Simulation summary

Crystal	Symmetry	Case	measured	Functional	Remark	Result
TaVC2	R-3m	(11-20) surface, 7.7 Å film	-	PBE	-	E$_{surf}$ 3.21 J m⁻²
monoclinic Ag$_{2}$CO$_{3}$	-	-	-	r2SCAN	-	closest atom–atom distance 1.288 Å
InGa$_{3}$AlSb$_{5}$	#8	neutral Al on the Ga site ($\mathrm{Al_{Ga}}$) (site 2 of 3), 30-atom cell	-	PBE	-	avg. 1NN radial relaxation around the defect (+ outward, − inward) 0.004 Å; maximum host-atom displacement 0.006 Å
MgZn5O6	P3m1	-	-	HSE06@PBE	-	computed largest eigenvalue gap in the neighborhood of the Fermi level 2.725 eV; computed ε(lowest unoccupied) − ε(highest occupied) 2.725 eV
In$_{4}$PAsSb$_{2}$	#8	Si-on-Sb substitution ($\mathrm{Si_{Sb}}$) (site 2 of 2), under +3% of biaxial strain in the (001) plane (on the ordered crystal's own axes), 25% Si	-	r2SCAN	-	near-Fermi-level density of states (DOS, window half-width ≈ 0.4 eV) 0.170 states/eV per atom
gamma-GaSe	-	two-dimensional (2D) nanosheet, 1 layer	-	r²SCAN+D3(BJ)	-	electron effective mass 0.17 mₑ
NaCl-type SnSe	-	-	SnSe (SOL-B): formation enthalpy = -22.6 kcal/mol (298 K)	PBE	-	formation energy from the elements -0.44 eV/atom
Sc$_{2}$In$_{2}$GaN$_{5}$	#160	neutral interstitial N ($\mathrm{N_{i}}$), 30-atom cell	-	r2SCAN	-	computed largest eigenvalue gap in the neighborhood of the Fermi level 0.957 eV; computed ε(lowest unoccupied) − ε(highest occupied) 0.000 eV
AlCu	P4/mmm	neutral Al vacancy, under +1.5% of biaxial strain in the (001) plane, 32-atom cell, Cu-rich	-	PET-OMAD-S (machine-learned potential)	-	E$_{form}$ 0.39 eV
NbMoN$_{2}$	#25	C-on-N substitution ($\mathrm{C_{N}}$) (next to 2 Mo and 4 Nb), 25% C	-	PBE	-	near-Fermi-level density of states (DOS, window half-width ≈ 0.4 eV) 0.249 states/eV per atom
gamma-AlH$_{3}$	-	(001) facet, 8.6 Å film	-	HSE06@PBE	-	VBM depth below vacuum 6.45 eV
NaZnAs	P4/nmm	(100) surface, 8.2 Å film	-	vdW-DF-cx	-	conduction band minimum below the vacuum level 3.02 eV
MoSiC$_{2}$	#186	-	-	PBEsol	-	lattice parameter a 3.092 Å; lattice parameter c 11.11 Å; ρ 5.348 g/cm^3; mean nearest-neighbor separation 1.926 Å; closest atom–atom distance 1.875 Å
CdSnAs$_{2}$	#166	(11-20) facet, 4.0 Å film	bulk CdSnAs2 (chalcopyrite, I-42d): band gap = 0.26 eV	PBEsol	-	computed lowest direct bandgap 1.371 eV
Sr$_{4}$Ca$_{4}$Sn$_{3}$Ge	#6	-	-	RPBE+D3	doubtful: it includes the strain energy of another functional's geometry	SrCaSn–SrCaGe mixing energy (Pnma endmembers as reference) 4.760 meV per atom
zinc-blende GaN	F-43m	(110) surface, 15.9 Å film	-	PBEsol	-	mean nearest-neighbor separation 1.922 Å; height difference between the highest and lowest nuclei in the film 14.40 Å; closest atom–atom distance 1.844 Å
LiH$_{2}$OBr	#63	I-on-Br substitution ($\mathrm{I_{Br}}$), 1 in 8	-	B3LYP	-	computed largest eigenvalue gap in the neighborhood of the Fermi level 5.714 eV; computed ε(lowest unoccupied) − ε(highest occupied) 5.714 eV
ZnSiN2	P3m1	(11-20) surface, 4.6 Å film	-	HSEsol	-	conduction band minimum below the vacuum level 4.02 eV
NbAs	#109	Zr-on-Nb substitution ($\mathrm{Zr_{Nb}}$), 1 in 18	-	PBEsol	-	lattice parameter a 3.443 Å; lattice parameter c 11.67 Å; ⟨d$_{NN}$⟩ (dopant site, 6-fold coordination) 2.654 Å; relative change in volume per atom 0.824 %
NbMo	Cmm2	neutral Nb vacancy (site 3 of 3), 24-atom cell	-	PBEsol	-	near-Fermi-level density of states (DOS, window half-width ≈ 0.4 eV) 0.801 states/eV per atom
Mg2Zn2STe3	Cm	(010) surface, 10.6 Å film	-	PBEsol	-	VBM depth below vacuum 5.51 eV
Pt2CuAl	P4/mmm	neutral Cu vacancy, 32-atom cell, from the pure elements	-	r2SCAN	doubtful: it includes the strain energy of another functional's geometry	E$_{form}$ 1.36 eV
NiAs-type CrSb	-	(10-10) facet, 10.4 Å film	-	PBE	-	vacuum work function 4.82 eV
CsRb$_{3}$K$_{2}$Br$_{6}$	#65	-	-	SevenNet-l3i5 (machine-learned potential)	-	Hill shear modulus 5.44 GPa; VRH-averaged elastic modulus E 14.49 GPa; maximum zone-centre phonon frequency ω$_{max}$ of the modelled cell 104.3 cm-1; CsRbBr$_{2}$–RbKBr$_{2}$ mixing energy (P4/mmm endmembers as reference) 5.667 meV per atom; polycrystalline Poisson's ratio ν (Hill average) 0.331; polycrystalline longitudinal elastic wave velocity v$_{l}$ 2.464 km s⁻¹